{"formula": "W12Po2Se11S11", "sg": "Cm, No. 8", "xc": "r²SCAN+D4", "shear modulus [GPa]": 35, "tensile modulus [GPa]": 86}